DFT results

Ni3Pt5Pd6Al2 (space group C2) / SevenNet-l3i5 (machine-learned potential) / E_mix (ref. Pt4Pd3Al and Ni4Pd3Al, both I4/mmm) -10.82 meV per atom